With r2SCAN on r2SCAN+rVV10 geometries, we obtain for a surface Mo atom (bonded to 10 Mo, and to 2 C and Ru of the adsorbate; 0.1 Å below the adsorbate-free surface's top heavy atom) beside the adsorbed product of the step Ru(dmbd)(CO)3 → Ru(dmbd)(CO)2* + CO* (dmbd = 2,3-dimethylbutadiene) on adsorbate-free Mo (110) facet (adsorbed at a surface density of 0.89 × 10¹⁴ per cm²) (remark: the product may have lower forms) a ground-state q_Bader(Mo) of 0.35 e and a net Bader charge of the core-ionized molybdenum atom, core-hole charge included of -0.12 e.